Computed values

| formula | space group | method | formation energy from the elements [eV per atom] |
|---|---|---|---|
| CoOCl2 | Immm | r²SCAN+U+rVV10 | -0.50 |
| YbCd(OH)2Cl2 | P3m1 | r²SCAN+rVV10 | -1.83 |
| Ga2SBr2 | P2_1/m | r²SCAN+rVV10 | -0.72 |
| Sc2TiNiIr2Al3 | Amm2 | r²SCAN | -0.85 |
| Fe2Pd5Au5 | C2/m | r²SCAN | -0.09 |
| intermetallic Au8Ga | I4/mmm | r²SCAN | -0.02 |
| intermetallic Pd2AuSn4 | R-3m | r²SCAN | -0.33 |
| YGaBr | P-3m1 | r²SCAN+rVV10 | -1.43 |
| intermetallic Mg2Rh2In | Immm | r²SCAN | -0.41 |
| SrCu2GeSi | I4mm | r²SCAN | -0.39 |
| PaMnFeP2 (protactinium manganese iron phosphide) | I-4m2 | r²SCAN | -0.82 |
| BaAgPuSe3 (barium silver plutonium selenide) | Cmcm | r²SCAN+rVV10 | -1.70 |